[PBEsol+DMFT] Fe2NiSn in No. 123, lattice fixed to that of Ir2NiSn: max. long-lived d moment (PM state) = 2.242 Bohr magnetons, instantaneous d-shell moment (maximum over sites) = 2.542 Bohr magnetons